GGA-PBE run on orthorhombic tridymite (silicon dioxide) (C2221), neutral Si vacancy, Si-rich case, periodic cell with 36 atoms (remark: doubtful: it includes the strain energy of another functional's geometry) finished: energy of formation = 14.69 eV
GGA-PBE run on NiIn2 (I4/mcm), (101) surface, 8.4 Å film finished: vacuum work function = 4.21 eV
r²SCAN run on Si2CGe (I-42d), (110) surface, 7.0 Å film finished: vacuum work function = 4.72 eV
GGA-PBE run on LaAlO3 (Imma), Ce substituting for La, 12.5% Ce finished: total magnetic moment per cell = 1 Bohr magnetons
GGA-PBE run on silver(I) selenide (Cmcm), (1 0 0) surface plane, film thickness 9.2 Å finished: ionization potential (IP) = 5.46 eV
r²SCAN run on Mo2W (C2/m), (0 1 0) surface plane, film thickness 6.6 Å finished: near-Fermi-level density of states (DOS, window half-width ≈ 0.2 eV) = 0.898 states/eV per atom
GGA-PBE run on 2H-CuAlO2 (P63/mmc), (11-20) surface, 4.3 Å film finished: electron affinity χ = 3.37 eV
DFT-LDA run on ordered AlSe0.5S0.5 (P-6m2), neutral Al on the S site, 32-site supercell (remark: doubtful) finished: total magnetic moment per cell = 0.003 Bohr magnetons, highest spin moment of any atom = 0.000 Bohr magnetons